Calculations on the third transition state in the aqueous oxidation of the Ga-P bond of Ga(OH)2(H2O)-PH2 (a cluster model of GaP) by H2O2 with H3O⁺ (3 further explicit waters, etchant at 1 mol/L, its parts already together, multistep oxidation; at this point: P-O forms, Ga-P breaks, O-O breaks and H transfer) with B3LYP-D4/C-PCM yield a r(Ga–P_leaving) of 2.866 angstrom and an imaginary-mode frequency ν$_{i}$ (magnitude) of 566 cm^-1.